First-principles data

| Formula | Symmetry | Case | Method | Remark | Result |
|---|---|---|---|---|---|
| hydroxylated monoclinic HfO<sub>2</sub>(-111) with 2.3 terminal and 2.3 bridging OH/nm² | - | reaction O-H* + Ta(NMe2)5 → O-Ta(NMe2)4* + HNMe2 (first ligand exchange), 1.31 nm² cell | RPBE//r²SCAN+rVV10 | not checked against measurements | adsorption energy before reaction (negative if bound) 1.22 eV; reaction energy (from the separated reactants to the separated products) 0.40 eV; reaction energy (from the separated reactants to the separated products, at the best site found) 0.07 eV; reaction energy (from the separated reactants to the adsorbed products, before desorption) 0.62 eV; desorption energy of the gaseous product -0.22 eV |
| the reactant complex of the gas-phase ligand exchange Pt(acac)2 + Al(CH3)3 → Pt(acac)(CH3) + Al(acac)(CH3)2 | - | singlet; acac: acetylacetonate | ωB97X-D3(BJ) | - | Pt-O distance (bond that the reaction breaks) 2.00 Å; Pt-O Mayer bond order (bond that the reaction breaks) 1.02; Al-C distance (bond that the reaction breaks) 1.98 Å; Al-C Mayer bond order (bond that the reaction breaks) 1.03; Pt-C distance (bond that the reaction forms) 3.33 Å; Pt-C Mayer bond order (bond that the reaction forms) 0.04 |
| wurtzite AlN with 4.17% Dy on the cation sublattice | - | stress-free, one quasi-random Al46Dy2N48 cell | r²SCAN+rVV10 | this method missed its lab check | optical permittivity perpendicular to c 4.34; optical permittivity along c 4.52 |
| Si–N scission reaction between F⁻ and a water-solvated silicon nitride cluster (Si(NH<sub>2</sub>)<sub>3</sub>-NH<sub>2</sub>) | - | 3 further explicit waters, etchant at 1 mol/L, associative path | ωB97M-V/SMD//B3LYP-D4 | this method missed its lab check; ωB97M-V's Si-N barriers are far below those from measured etch rates | gas-phase electronic part of the Gibbs energy barrier at 25 °C -33.3 kJ/mol; continuum solvation part of the Gibbs energy barrier at 25 °C 29.2 kJ/mol; zero-point part of the Gibbs energy barrier at 25 °C 17.0 kJ/mol; thermal enthalpy part of the Gibbs energy barrier at 25 °C -6.9 kJ/mol; entropic (-TΔS) part of the Gibbs energy barrier at 25 °C 68.0 kJ/mol |
| bare Ge(001)-2×1 surface | - | reaction SiH2Cl2(g) → SiHCl2* + H* (dissociative adsorption) at the two atoms of one dimer (bare Ge and bare Ge), 2.56 nm² cell | r²SCAN+rVV10 | - | Si-Ge distance at the transition state (a bond that the reaction forms) 2.66 Å; H-Ge distance at the transition state (a bond that the reaction forms) 1.75 Å; Si-H distance at the transition state (a bond that the reaction breaks) 1.67 Å; lower bound on the transition state's imaginary frequency 88 cm-1 |
| charge-compensated La/Al co-doped polar orthorhombic HfO<sub>2</sub> (Pca2_1) with La on 6.25% and Al on 6.25% of cation sites and vacancies on 3.12% of O sites | - | stress-free, one quasi-random Hf28La2Al2O62 cell | LDA | not checked against measurements; the polar phase is strongly distorted | Hill bulk modulus 205 GPa; Hill shear modulus 82 GPa |
| perovskite YScO3 | - | stress-free, space group Pnma, pseudocubic axes a ≤ b ≤ c | PBEsol | - | lattice constant a 3.917 Å; lattice constant b 3.917 Å; lattice constant c 3.935 Å; volume per formula unit 60.29 Å³ |
| w-aluminium nitride | - | tungsten in an interstitial position | HSE06 | a lower state may be missing; a further charge may be stable; this method missed its lab check | lowest stable charge 0.00 e |
| bare amorphous InGaZnO<sub>4</sub> substrate | - | O atom (in C2H3O2; bonded to C, and to Zn of the surface) of reacted acetic acid (split into C2H3O2 (on In and Zn) and H (on O)), coverage 0.86 per nm² | HSE06 ΔSCF on r²SCAN+rVV10 geometries | not checked against measurements; one small patch, and a learned potential made the glass; other products may be lower | core-level O 1s binding-energy shift (relative to O bonded to C in gaseous AcOH) -0.12 eV |
| gas-phase reaction Hf(CH3)2Cp2 → Hf(CH3)2Cp + Cp | - | - | a collision-limit estimate on PBE0-D3(BJ) with Lindemann falloff | not checked against measurements | log10 of an upper bound on the rate constant in s⁻¹ (300 °C, in 100 Pa of N2) -16.6 |
| surface-hydroxylated (0001) α-Al<sub>2</sub>O<sub>3</sub> (areal density of bridging OH = 15.3 nm⁻²) | - | Cl atom (in BCl2; bonded to B; accepting an H bond from O; one of 2 alike) of the adsorbed product of the step O-H* + BCl3 → O-BCl2* + HCl, coverage 0.73 per nm² | r²SCAN ΔSCF on r²SCAN+rVV10 geometries | not checked against measurements; the product may have lower forms | core-level Cl 2p3/2 binding-energy shift (relative to Cl bonded to B in gaseous BCl3) -2.05 eV; initial-state part of the Cl 2p3/2 shift (relative to Cl bonded to B in gaseous BCl3) -1.03 eV; final-state (screening) part of the Cl 2p3/2 shift (relative to Cl bonded to B in gaseous BCl3) -1.02 eV |
| CCH2CHC adsorbed on Ru(0001) | - | - | rev-vdW-DF2 | this method missed its lab check | formation energy (against CH4(g) and H2(g)) 3.17 eV |
| anatase TiO2 with 1 Ga for Ti and 1 V for Ti in 8 formula units | - | lowest arrangement found, stress-free, space group P-42m, the ideal anatase cell's axes a ≤ b | PBEsol on r²SCAN+rVV10 geometries | this method missed its lab check | optical permittivity along a 6.88; optical permittivity along b 6.88; optical permittivity along c 6.51 |
| gas-phase dissociation CoMe(CO)4⁺ → CoMe(CO)3⁺ + CO | - | - | ωB97M-V//ωB97X-D3(BJ) | not checked against measurements; far from the other functionals; the double hybrid and the other functionals disagree | dissociation energy at 0 K 0.77 eV |
| amorphous SiOCN with 11% H (modelled as Si40O40N18C10H14) | - | one H2 molecule, at one cell's bottleneck, in a ring of 9 Si, 6 N and 3 O atoms, centred 1.67 Å from the nearest atom of the undisturbed glass, closest contact H to H 1.83 Å | transition-state theory on r²SCAN+rVV10 | not checked against measurements; the glass is a bond-switching model; uncertain by an order of magnitude or more; a real film may be far more permeable | log10 of the permeability in mol/(m s Pa) (that cell's, dilute gas, 25 °C) -18.8; log10 of the permeability in mol/(m s Pa) (that cell's, dilute gas, 200 °C) -16.8; log10 of the permeability in mol/(m s Pa) (that cell's, dilute gas, 400 °C) -15.8 |
| gas-phase reaction e + MgFCl → MgCl + F⁺ + 2e | - | - | B2GP-PLYP-D3(BJ)//ωB97X-D3(BJ) | not checked against measurements | thermochemical threshold energy at 0 K 23.28 eV |
| Nb1 Pd1 Si1 | Pnma | r2SCAN structure, axes b < a < c | PBEsol | - | mean Fermi velocity 2.85 ×10⁵ m/s |
| pristine monolayer hexagonal BN (h-BN), free-standing, with a single manganese atom on it | - | at the transition state for passing through | r²SCAN+rVV10 | - | distance from the sheet's mid-plane 0.31 Å; Bader charge of Mn 1.23 e; Hirshfeld moment of Mn 2.83 μB; net spin moment 3 μB; shortest Mn-N distance 1.78 Å; shortest Mn-B distance 2.09 Å |
| WSe<sub>2</sub> (4 layers, AbA/BaB/AcA/CaC polytype) | - | sites lettered from the bottom, anions in capitals | rev-vdW-DF2 | not checked against measurements | valence band maximum relative to the vacuum above -5.128 eV; conduction band minimum relative to the vacuum above -4.055 eV |
| N on O's site in amorphous In-Ga-Zn oxide (In:Ga:Zn = 1:4:1) | - | at an O site originally bonded to Ga at 1.82 Å, Ga at 2.03 Å, Ga at 2.18 Å, In at 2.34 Å | DD-PBE0 | a learned potential made the glass; not checked against measurements, and a related check on crystals missed; a single hole may be bound too weakly; one site in one model | effective correlation energy U -0.01 eV |
| isolated F⁰–Se⁰ atom pair | - | lowest electronic state found, spin-unrestricted | scalar-relativistic r²SCAN | - | expectation value of S² (0.45 Å apart) 0.76; expectation value of S² (0.5 Å apart) 0.76; expectation value of S² (0.6 Å apart) 0.75; expectation value of S² (0.7 Å apart) 0.76; expectation value of S² (0.8 Å apart) 0.76; expectation value of S² (0.9 Å apart) 0.76 |
| baddeleyite (zirconium(IV) oxide) | - | niobium on the zirconium site, in its lowest form at each charge | r2SCAN | the supercell may bias an open shell's anisotropy; not checked against measurements | lowest principal value of the elastic dipole (positive if it expands the crystal) (charge 0) -5.2 eV; middle principal value of the elastic dipole (positive if it expands the crystal) (charge 0) -2.5 eV; highest principal value of the elastic dipole (positive if it expands the crystal) (charge 0) -0.7 eV |
| F-covered GaN(10-10) at a coverage of 18.3 F atoms/nm², starting from the clean surface | - | removal of one surface atom as GaF3(g), 0.99 nm² cell | rev-vdW-DF2//r²SCAN+rVV10 | not checked against measurements; a rebuilt layer, which a real surface needn't reach; an upper bound | removal energy (at the easiest site found, with any ligands taken from the surface) 2.45 eV |
| an extra In atom in hydrogenated amorphous silicon carbide (SiC:H) with 42% H | - | charge +1, mean over cells' lowest sites | r2SCAN | the glass is a bond-switching model | net spin moment 0 μB |